With r2SCAN-L, we obtain for BeMgCd2Te2Se2 (Cmm2) a mixing enthalpy with respect to P-42m BeMgCd<sub>2</sub>Te<sub>4</sub> and P-42m BeMgCd<sub>2</sub>Se<sub>4</sub> of 18.58 meV/atom.